Task: estimate the GGA-PBEsol result for the lithium tantalum niobium oxide Li2TaNbO6 (space group R3).
Answer: formation energy referenced to the R-3 phases of LiNbO3 and LiTaO3 1.035 meV/atom